First-principles data

1. 1T-Gd2CCl2 (P-3m1): r2SCAN+SOC conduction-band effective mass 0.36 m0
2. rhombohedral PbHfS3 (lead hafnium sulfide) (R3c), (0001) biaxial strain, ε = -2.4%: GLLB-SC conduction-band effective mass 0.44 m0
3. Al2MgO4 spinel: SCAN conduction-band effective mass 0.39 m0
4. rhombohedral HfTiFe3P2 (hafnium titanium iron phosphide) (R3m): LDA (VWN) (remark: doubtful) conduction-band effective mass 2.19 m0
5. monoclinic ordered RhI2.5Br0.5 (Cm): HSE06 conduction-band effective mass 0.81 m0
6. rhombohedral CKN (R3m): r²SCAN conduction-band effective mass 0.93 m0
7. tetragonal Li2MgS4Si (I-42m): LDA conduction-band effective mass 0.47 m0
8. monoclinic Ag2CdS2Se2Si (C2), [010] axis strained uniaxially by +1.6%: GGA-PBEsol conduction-band effective mass 0.12 m0